Calculated properties

rev-vdW-DF2//r2SCAN+rVV10 run on clean TiN(100), reaction [C6H5O3P]H* + MoCl5 → [C6H5O3P]MoCl4* + HCl at a full inhibitor layer of phenylphosphonic acid (bound by PhPO3H2 → PC6H6O3* + ½ H2; 4.5 per nm²), 1.78 nm² periodic slab model (remark: not checked against measurements; from a constrained structure, not a true saddle) finished: transition-state energy (relative to the separated reactants) = 2.12 eV
transition-state theory on optB88-vdW//r2SCAN+rVV10 run on bare Cu(111), H2O adsorbed on a full inhibitor layer of CF3COOH (bound by CF3COOH → C2O2F3* + ½ H2; 6.1 per nm²), 1.48 nm² cell (remark: r2SCAN+rVV10 missed its lab check on layers' densities and losses; includes a rearrangement of the surface) finished: Arrhenius activation energy of molecular desorption (250 °C) = 0.66 eV, log10 of the rate constant of molecular desorption in s⁻¹ (150 °C) = 9.0, log10 of the rate constant of molecular desorption in s⁻¹ (250 °C) = 10.5, log10 of the rate constant of molecular desorption in s⁻¹ (350 °C) = 11.5, log10 of the rate constant of molecular desorption in s⁻¹ (450 °C) = 12.2
rev-vdW-DF2//r2SCAN+rVV10 run on hydroxylated m-HfO2(-111) (2.3 terminal OH/nm², 2.3 bridging OH/nm²), bis(ethylcyclopentadienyl)ruthenium adsorbed on a full inhibitor layer of aniline (bound by aniline + OH* → C6H6N* + H2O; 4.6 per nm²), less one molecule per cell,, 1.31 nm² periodic slab model (remark: not checked against measurements) finished: molecular adsorption energy (negative if bound) = -0.71 eV
RPBE//r2SCAN+rVV10 run on bare W(110), reaction C4H4N* + H2O → pyrrole + OH* at a full inhibitor layer of pyrrole (bound by pyrrole → C4H4N* + ½ H2; 4.7 per nm²), 1.48 nm² cell (remark: r2SCAN+rVV10 missed its lab check on layers' densities and losses) finished: activation barrier (from the adsorbed state) = 1.44 eV, transition-state energy (relative to the separated reactants) = 1.39 eV, reaction energy (from the separated reactants to the adsorbed products) = -0.05 eV, reaction energy (from the separated reactants to the separated products) = -1.10 eV, desorption energy of the gaseous product = -1.05 eV
optB88-vdW//r2SCAN+rVV10 run on pristine Ru(10-10), reaction MoOCl4 → MoCl4* + O*, 0.92 nm² periodic slab model (remark: not checked against measurements; its electronic state is in doubt; r2SCAN+rVV10's magnetism here may be an artefact) finished: reaction energy (from the separated reactants to the adsorbed products, with the surface annealed) = -6.10 eV
optB88-vdW//r2SCAN+rVV10 run on α-cristobalite SiO2(101) with 4.9 Si-H per nm², reaction Si-H* + Ru(PhEt)(Et-chd) → Si-Ru(PhEt)(Et-chd·H)* (Ru(PhEt)(Et-chd) = (1-ethyl-1,4-cyclohexadiene)(ethylbenzene)ruthenium), 1.63 nm² cell (remark: not checked against measurements) finished: reaction energy (from the separated reactants to the adsorbed products, with the surface annealed) = -0.63 eV
rev-vdW-DF2//r2SCAN+rVV10 run on non-crystalline Si3N4 with 4.3 surface NH2 and 4.3 surface NH per square nanometer, reaction N-H* + MoCp2H2 → N-MoH2(C5H5)* + CpH (MoCp2H2 = bis(cyclopentadienyl)dihydridomolybdenum) at a full inhibitor layer of acetic acid (bound by AcOH + NH2* → C2H3O2* + NH3; 4.3 per nm²), less one molecule per cell,, 1.16 nm² periodic slab model (remark: not checked against measurements; its edge-sharing tetrahedra may be unusually reactive; one patch of a glass that a learned potential made; the slab has a lower form) finished: transition-state energy (relative to the separated reactants) = 2.74 eV, activation barrier (from the adsorbed state) = 3.50 eV, shift of the transition-state energy by the inhibitor (inhibited less uninhibited surface, each at its best site) = 1.38 eV, reaction energy (from the separated reactants to the adsorbed products) = 2.08 eV, reaction energy (from the separated reactants to the separated products) = 2.37 eV